Calculated properties

Within ωB97M-V//ωB97X-D3(BJ), the gas-phase dissociation GeCl3(NMe2)⁺ → GeCl3 + NMe2⁺ (remark: not checked against measurements; a ground state's spin is unsure; the ion is taken intact, though it has a lower isomer) is found to have a dissociation energy at 0 K of 3.40 eV.
the gas-phase reaction Ru(C2H5)Cp(CO)2 + cyclo[OSiH2OSiH2OSiH2OSiH2] → Ru(OSiH2OSiH2OSiH2OSiH2CH2CH3)Cp(CO)2 (second reactant: a molecular model of a siloxane ring of four Si; surface modeled: silica) was studied in ωB97X-D3(BJ), where its Δ$_r$S(298 K, 1 bar) equals -182.5 J/(mol K) and its ZPE contribution to the enthalpy of reaction equals 0.4 kJ/mol.
a single Cl adatom on bare tetragonal W2N(001), of the β-Mo2N type was studied in RPBE (remark: the same calculation in r2SCAN+rVV10 missed its lab check on barriers; the surface is metastable, as it has a lower form), where its E$_d$ (hopping, easiest direction) equals 0.192 eV.
Within r2SCAN+rVV10, a gain peak (mostly the Si-H stretch of SiH2 bonded to two O; the higher in wavenumber of 2 such) in the infrared difference spectrum (after less before, reacting groups only, field normal to the surface, 20 cm-1 line width) of the step O-SiH3* + H2O → O-SiH2(OH)* + H2 (earlier: SiH3(NiPr2) binds at O-H and loses NiPr2 as HNiPr2) on α-cristobalite SiO2(101) with 4.9 single silanols per nm² (1.6 nm² cell) (remark: not checked against measurements; the product may have lower forms) is found to have an increase in infrared intensity per cell (equivalent single line of the same height) of 19 km/mol.